Simulation summary

Calculations on PbHgF3 in R3c, No. 161 with PBEsol yield a density of states within about 0.2 eV of the Fermi level of 0.553 states/eV per atom. With PBEsol, we obtain for ordered Ba0.75Sr0.25Te in Pm-3m, No. 221 (+2% uniaxial strain along [110], other dimensions held) a lowest optical phonon at the zone centre (negative if imaginary) of 39.73 cm⁻¹, a mean electronic relative permittivity of 6.173 and a long-wavelength refractive index (mean over directions) of 2.485.